Computed values

Calculations on a Se$_\text{i}$ center in Ba$_{4}$O$_{10}$Ti$_{3}$ (Fmm2, #42) with r2SCAN, against HSE06's band edges yield a defect's donor level, below the conduction-band bottom of 2.40 eV and a defect's deepest level, from the nearer band edge of 1.44 eV.

With r2SCAN+rVV10, against HSE06's band edges, we obtain for a Co$_\text{Al}$ center in AgAlMg$_{2}$Te$_{4}$ (I-42m, #121) a defect's donor level, below the conduction-band bottom of 2.49 eV, a defect's acceptor level, above the valence-band top of 0.66 eV and a defect's deepest level, from the nearer band edge of 0.66 eV.